Simulation summary

crystal, space group, case, theory, remark, result
Ti3Co3GeSi2, P-6, +1.5% uniaxial strain along [0001], LDA, -, density of states within about 0.2 eV of the Fermi level 0.735 states/eV per atom
ZrTiCrC, P-6m2, -, PBEsol, -, density of states within about 0.2 eV of the Fermi level 1.093 states/eV per atom; spin polarisation near the Fermi level -26.09 %; largest spin moment on one atom 0.590 μB
ZrTi2VC4, C2/m, -2.4% biaxial strain in the (001) plane, AM05, "doubtful: the average over energy may be far from the value at the Fermi level itself, and can even change the other way", density of states within about 0.2 eV of the Fermi level 0.291 states/eV per atom
RuSi₂V₅, "P4̄m2, No. 115", -, r2SCAN, -, density of states within about 0.2 eV of the Fermi level 0.491 states/eV per atom
BaCuZn3, Pm-3m, -, HSE06, -, density of states within about 0.2 eV of the Fermi level 0.519 states/eV per atom; shear modulus (Hill average) 24.34 GPa; Young's modulus (Hill average) 61.54 GPa; elastic constant C11 115.4 GPa; elastic constant C12 7.61 GPa; elastic constant C44 13.35 GPa
AgGa₂Sc₂, "P4/mbm, No. 127", -, r2SCAN, -, density of states within about 0.2 eV of the Fermi level 0.597 states/eV per atom; shear modulus (Hill average) 55.78 GPa; Young's modulus (Hill average) 138.6 GPa; elastic constant C11 160.0 GPa; elastic constant C12 47.02 GPa; elastic constant C13 67.76 GPa
LiO₆TiZr₂, "I4/m, No. 87", -, r2SCAN, -, density of states within about 0.2 eV of the Fermi level 0.283 states/eV per atom
Al₂CoPd₆, "Fmmm, No. 69", -, r2SCAN, "doubtful: the cells may be in different spin or electronic states, so their differences needn't come from the stated change", density of states within about 0.2 eV of the Fermi level 0.703 states/eV per atom; spin polarisation near the Fermi level -58.74 %; largest spin moment on one atom 2.105 μB
Ni2In3, P-3m1, +2.4% uniaxial strain along [0001], SG4, -, "density of states within about 0.2 eV of the Fermi level 0.328 states/eV per atom; uniaxial stress, positive in tension 4.135 GPa"
OSc₃, "P6₃22, No. 182", +1.5% (0001) biaxial strain, r2SCAN, -, "density of states within about 0.2 eV of the Fermi level 1.246 states/eV per atom; energy relative to the unstrained cell 4.530 meV/atom; mean in-plane stress, positive in tension 2.730 GPa"
Al₃CoMn₂, "P4/mmm, No. 123", -1.5% (001) biaxial strain, r²SCAN-L, -, density of states within about 0.2 eV of the Fermi level 0.403 states/eV per atom; spin polarisation near the Fermi level -21.32 %; largest spin moment on one atom 2.455 μB
HfRh₅, "Cmmm, No. 65", -, r2SCAN, -, density of states within about 0.2 eV of the Fermi level 1.086 states/eV per atom